{"formula": "Bi2Sb2Ga2Te9", "case": "Sn incorporated on the Sb sublattice in a sheet, sublattice concentration 1/4", "xc": "HSE06 hybrid DFT", "work function [eV]": 5.01}
{"formula": "Ta2S", "sg": "P4/nmm, no. 129", "case": "ultrathin sheet, thickness 1 layer", "xc": "r²SCAN+D3(BJ)", "work function [eV]": 3.75}
{"formula": "YIr4Ga6", "case": "film with its surfaces parallel to the (001) planes, thickness ≈ 9 Å, indices referred to the ordered cell, Al substituted for the outermost Ga", "xc": "DFT (PBEsol)", "work function [eV]": 4.49}
{"formula": "ZrGe3", "sg": "Cmcm, no. 63", "case": "(001) surface plane, film 9.6 angstroms in thickness", "xc": "HISS", "work function [eV]": 4.42}
{"formula": "MgAuIn", "sg": "F-43m, no. 216", "case": "(110) surface plane, film 11.4 angstroms in thickness", "xc": "TASK", "work function [eV]": 3.74}
{"formula": "TiTa2Mo6", "sg": "P-31m, no. 162", "case": "(11-20) surface plane, film 7.7 angstroms in thickness", "xc": "r²SCAN+SOC", "work function [eV]": 4.01}
{"formula": "YbZnSn", "sg": "P63mc, no. 186", "case": "(10-10) surface plane, film 11.9 angstroms in thickness", "xc": "DFT (PBEsol)", "work function [eV]": 4.50}
{"formula": "L12 MnNi3", "sg": "Pm-3m, no. 221", "case": "(311) surface plane, film 5.3 angstroms in thickness", "xc": "HISS", "remark": "doubtful", "work function [eV]": 4.00}
{"formula": "AgC2S2O6F6", "sg": "P-1", "case": "sheet, 2 layers", "xc": "HSE03", "work function [eV]": 7.42}
{"formula": "ordered IrIn0.5Ga0.5", "sg": "P4/mmm, no. 123", "case": "(110) surface plane, film 12.6 angstroms in thickness", "xc": "DFT (PBEsol)", "work function [eV]": 4.91}
{"formula": "Ba6Mg2In", "sg": "Fmmm, no. 69", "case": "(100) surface plane, film 9.1 angstroms in thickness", "xc": "HSE06 hybrid DFT", "work function [eV]": 2.53}
{"formula": "Ti2Al5", "sg": "C2/m, no. 12", "case": "(100) surface plane, film 5.7 angstroms in thickness", "xc": "HSE06 hybrid DFT", "work function [eV]": 3.43}
{"formula": "Nb4CrN5", "sg": "I4/m, no. 87", "case": "(001) surface plane, film 6.5 angstroms in thickness", "xc": "HSE12s", "remark": "doubtful: this k-mesh is coarse for a metal", "work function [eV]": 2.91}
{"formula": "In3BiTe4", "sg": "I4/mmm, no. 139", "case": "(100) surface plane, film 9.4 angstroms in thickness", "xc": "HISS", "work function [eV]": 4.48}
{"formula": "Pt4Au", "case": "film with its surfaces parallel to the (101) planes, approx. thickness: 10 Å, orientation: {531} (parent cubic basis), substitution: Pd for outermost Pt", "xc": "r2SCAN meta-GGA", "work function [eV]": 4.83}
{"formula": "Ti4SiBi2", "sg": "I4/mcm, no. 140", "case": "(101) surface plane, film 6.6 angstroms in thickness", "xc": "optB88-vdW", "work function [eV]": 3.70}
{"formula": "Ti2TaSi6", "sg": "C222, no. 21", "case": "(001) surface plane, film 13.1 angstroms in thickness", "xc": "r2SCAN meta-GGA", "work function [eV]": 3.85}
{"formula": "NbV2C2", "sg": "R-3m, no. 166", "case": "(11-20) surface plane, film 10.5 angstroms in thickness", "xc": "DFT-LDA", "work function [eV]": 3.62}
{"formula": "Ti3TaMn2", "case": "film with its surfaces parallel to the (101) planes, thickness t ≈ 11 Å (ordered-cell indices)", "xc": "DFT-LDA", "work function [eV]": 3.45}
{"formula": "WMoCrC3", "sg": "P3m1, no. 156", "case": "(11-20) surface plane, film 8.5 angstroms in thickness", "xc": "HSEsol", "work function [eV]": 4.48}
{"formula": "MoBiO4", "sg": "Pnc2, no. 30", "case": "(010) surface plane, film 5.4 angstroms in thickness", "xc": "r²SCAN+SOC", "work function [eV]": 4.44}
{"formula": "CoCu2", "sg": "P2/m, no. 10", "case": "(001) surface plane, film 6.2 angstroms in thickness", "xc": "HSE06 hybrid DFT", "remark": "doubtful: the run may have ended in a false, metastable or unconverged electronic or spin state", "work function [eV]": 4.90}
{"formula": "Hf2ZnSi", "case": "(010) film, about 9 Å thick (on the ordered crystal's own axes), with Ga for the outermost Zn", "xc": "DFT (PBEsol)", "work function [eV]": 4.11}
{"formula": "Sc4ZrRh", "sg": "C2/m, no. 12", "case": "(110) surface plane, film 12.6 angstroms in thickness", "xc": "BEEF-vdW", "work function [eV]": 3.18}